GeS1−xSex (x = 0.625) (space group No. 62), random solid solution | r2SCAN+rVV10 | average Ge–S nearest-neighbor distance: 2.43 Å | average Ge–Se nearest-neighbor distance: 2.56 Å
GaBi3S6 (space group No. 36), Pb(Bi) defect, Wyckoff position 8b at (0.19, 0.4, 0.07), most favourable chemical potential limit for the defect | r2SCAN+rVV10 with HSE06 band edges | formation energy with the Fermi level at midgap: 0.44 eV
(10-11)-oriented Gd2CBr surface (space group No. 194), outermost layer Br, subsurface Gd and C | r2SCAN meta-GGA | vacuum work function: 2.39 eV
Zr3O3N2 (space group Cm), Nb on Zr's site, site 2a at 0.67 0 0.19 | r2SCAN with HSE06 band edges | no. of unpaired electrons for defect charge +1: 0.00 | no. of unpaired electrons for defect charge 0: 1 | no. of unpaired electrons for defect charge -1: 2 | no. of unpaired electrons for defect charge -3: 0.00
(001)-oriented MgB4 surface (space group No. 62), outermost layer 2 B, subsurface MgB2, from the bulk band edges | r2SCAN meta-GGA | ionization potential (IP): 4.18 eV
C6H8Cl2O4Pb2 (space group P21/c), (010) surface, ending in Cl over Pb, from the bulk band edges | HSE06 hybrid DFT | EA: 2.94 eV
ZnErCsSe3 (space group No. 63), Cs(Er) defect, growth conditions most conducive to defect formation | r2SCAN+rVV10 with HSE06 band edges (remark: further charges may be stable) | E_form at the VBM (q = 0): 2.93 eV | E_form at the VBM (q = -1): 3.62 eV | E_form at the VBM (q = -2): 4.86 eV
tetragonal CdCu2GeSe4, F(Se) defect, growth conditions most conducive to defect formation | r2SCAN with HSE06 band edges (remark: further charges may be stable) | E_form at the VBM (q = +1): 0.79 eV | E_form at the VBM (q = -1): 2.34 eV
In2Ba3P4 (space group No. 15), In(P) defect, at (0.12, 0.33, 0.03), Wyckoff 8f | HSE06 hybrid DFT (remark: further charges may be stable) | (-/2-) thermodynamic transition level above the valence band edge: 1.61 eV | (-/2-) thermodynamic transition level below the conduction band edge: 0.21 eV
In4AsP3 (space group P-43m), (110) surface, ending in In2AsP over In2P2, from the bulk band edges | HSE06 hybrid DFT | ionization potential (IP): 5.49 eV
(011)-oriented BaO3 surface (space group No. 41), outermost layer a half layer of O, subsurface a half layer of Ba and O, from the bulk band edges | HSE06 hybrid DFT | EA: 0.26 eV
(0001)-oriented SnPtSc surface (space group No. 190), outermost layer Sc3Pt, subsurface Pt and, on the other side, outermost layer Pt, subsurface 3 Sn | r2SCAN meta-GGA | average surface energy of the two slab faces: 1.49 J m-2 | average of the principal surface stresses (mean of both faces, tension positive): 0.5 N/m
MgSn2O5 (space group Cmcm), Mg vacancy | r2SCAN with HSE06 band edges | (+/0) thermodynamic transition level above the valence band edge: 1.57 eV | (+/0) thermodynamic transition level below the conduction band edge: 2.03 eV | (-/2-) thermodynamic transition level above the valence band edge: 2.63 eV | (-/2-) thermodynamic transition level below the conduction band edge: 0.97 eV
4H-SiC (space group No. 186), S(C)–V(C) | HSE06 hybrid DFT (remark: shallow levels aren't counted) | lowest stable q: 0 e
CuGeO3 (space group No. 148), V(O)⁰ defect, Wyckoff site 18f, x = 0.07, y = 0.18, z = 0.4, O-rich chemical potential | r2SCAN meta-GGA | defect formation energy without geometry optimisation: 4.13 eV | change in net magnetic moment: 0.0 μB
(10-14)-oriented rhombohedral perovskite GaLaO3 surface, outermost layer O, subsurface LaGaO, from the bulk band edges | r2SCAN meta-GGA | ionization potential (IP): 6.74 eV
Sc3InN0.25C0.75 (space group No. 221), random solid solution | r2SCAN meta-GGA | average Sc–N nearest-neighbor distance: 2.25 Å | average Sc–C nearest-neighbor distance: 2.26 Å
(100)-oriented Mn13Si3 surface (space group No. 99), outermost layer Mn2Si2, subsurface 4 Mn and, on the other side, outermost layer 4 Mn, subsurface Mn3Si | r2SCAN meta-GGA | average surface energy of the two slab faces: 1.80 J m-2 | average of the principal surface stresses (mean of both faces, tension positive): 0.4 N/m
Nb2Se9 (space group P-1), (01-1) surface, ending in 3 Se over 2 Se, from the bulk band edges | r2SCAN+rVV10 | ionization potential (IP): 5.01 eV
Cu3Al (space group Pmmn), (010) surface, ending in half a plane of Cu over CuAl | r2SCAN meta-GGA | vacuum work function: 4.53 eV
cubic Y2O3, V(O) defect | HSE06 hybrid DFT | free-to-bound emission linewidth at 300 K (hole capture in charge state +1): 0.62 eV
Mg5Se4S (space group Immm), Li on Mg's site, site 2a at 0 0 0 | r2SCAN with HSE06 band edges (remark: further charges may be stable) | (0/-) thermodynamic transition level above the valence band edge: 0.04 eV | (0/-) thermodynamic transition level below the conduction band edge: 2.65 eV
(100)-oriented fluorite-type Sn2Pt surface, outermost layer a half layer of Pt, subsurface 2 Sn | r2SCAN meta-GGA | surface formation energy: 0.78 J m-2
SrIr4B4 (space group P42/n), (100) surface, ending in half a plane of Sr over Ir | r2SCAN meta-GGA | surface formation energy: 1.51 J m-2